Computed values

1. Ta6O in #12, at a pressure of 20 GPa: DFT (PBEsol) atomic volume 15 Å^3/atom
2. La2S2Te in #164: PET-OMat-S (machine-learned potential) atomic volume 31 Å^3/atom
3. VInF3 in #221, ε_biax = -1% in the (111) plane: PET-OMat-S (machine-learned potential) atomic volume 15 Å^3/atom
4. Ga6P3As2Sb in P-4m2: DFT (PBEsol) atomic volume 22 Å^3/atom